the aqueous cleavage of the Si-Ge bond of Si(GeH3)(OH)F-GeH3 (a cluster model of SiGe) by water, 3 further explicit waters, in pure water, associative path / r²SCAN-D4/SMD//B3LYP-D4 (remark: this method missed its lab check; the change with temperature is unreliable; ωB97M-V's barriers for Ge and SiGe are far above those from measured etch rates) / log10 of the Eyring rate constant per bond (s⁻¹) in pure water at 80 °C: 2.6 / log10 of the Eyring rate constant per bond (s⁻¹) in pure water at 160 °C: 2.8
Si-Si bond-breaking attack of OH⁻(aq) on the SiH(SiH3)2-SiH3 cluster model of silicon, no further explicit solvent waters, etchant at 1 M, associative pathway / r²SCAN-D4/SMD//B3LYP-D4 (remark: this method missed its lab check; the change with temperature is unreliable; with so few waters the barrier may be far off) / log10 k (Eyring, per bond, k in s⁻¹, 80 °C, 1 M etchant): 7.9
the aqueous cleavage of the Ti-O bond of Ti(OH)3-OTi(OH)3 (a cluster model of TiO2) by H2PO4⁻, 3 further explicit waters, etchant at 1 mol/L, a path on which the metal first binds the new group / LC-ωPBE-D3(BJ)/SMD//B3LYP-D4 (remark: this method missed its lab check; the change with temperature is unreliable; the metal has fewer neighbors than in many solids, so may react far more easily than its film; the metal may hold too few waters; ωB97M-V's barriers on metals are below measured ones; forms with a further bridge, which can be much lower, were left out) / log10 k (Eyring, per bond, k in s⁻¹, 80 °C, 1 M etchant): 5.2 / log10 k (Eyring, per bond, k in s⁻¹, 160 °C, 1 M etchant): 6.6
the aqueous cleavage of the Ga-As bond of Ga(OH)2(H2O)-AsH2 (a cluster model of GaAs) by HF, 2 further explicit waters, etchant at 1 mol/L, a path on which the metal first binds the new group / LC-ωPBE-D3(BJ)/SMD//B3LYP-D4 (remark: this method missed its lab check; the change with temperature is unreliable; the metal has fewer neighbors than in many solids, so may react far more easily than its film; the metal may hold too few waters; ωB97M-V's barriers on metals are below measured ones) / log10 k (Eyring, per bond, k in s⁻¹, 80 °C, 1 M etchant): 3.6
Hf-O bond breaking by acid hydrolysis (H3O⁺, aqueous) in the HfF3-OHf(OH)3 cluster model of HfO2, microsolvated by 3 additional H2O, c(etchant) = 1 mol/L, bond hydrolysis / ωB97M-V/C-PCM//B3LYP-D4 (remark: this method missed its lab check; the change with temperature is unreliable; the metal has fewer neighbors than in many solids, so may react far more easily than its film; the metal may hold too few waters; ωB97M-V's barriers on metals are below measured ones; forms with a further bridge, which can be much lower, were left out) / log10 k (Eyring, per bond, k in s⁻¹, 80 °C, 1 M etchant): 1.1 / log10 k (Eyring, per bond, k in s⁻¹, 160 °C, 1 M etchant): 3.3
aqueous cleavage of the Si-O bond of Si(OH)3-OGe(OH)3 (a cluster model of SiGe's oxide) by HF2⁻ with NH4⁺, associative mechanism, 3 additional explicit waters, preformed etchant complex at 1 mol/L / PBE0-D3(BJ)/SMD//B3LYP-D4 (remark: this method missed its lab check; the change with temperature is unreliable) / log₁₀(k_TST/s⁻¹) per bond (80 °C, [preassociated etchant] = 1 M): 4.7
aqueous cleavage of the Si-O bond of Si(CH3)2-O in the ring Si(CH3)2O(SiH2O)3 (a cluster model of a low-k organosilicate) by F⁻, 1 M etchant, 3 more waters treated explicitly, associative channel / PBE0-D3(BJ)/SMD//B3LYP-D4 (remark: this method missed its lab check; the change with temperature is unreliable) / log10 k (Eyring, per bond, k in s⁻¹, 80 °C, 1 M etchant): -1.6
oxidation by aqueous H2O2 plus NH3 of the Si-Si back bond of SiF2-Si on an edge of an H-capped Si10 cluster ((100) model), nonconcerted oxidation, 3 additional explicit H₂O, 1 M preformed etchant complex / PBE0-D3(BJ)/SMD//B3LYP-D4 (remark: this method missed its lab check; the change with temperature is unreliable) / log₁₀(k_TST/s⁻¹) per bond (80 °C, [preassociated etchant] = 1 M): 5.4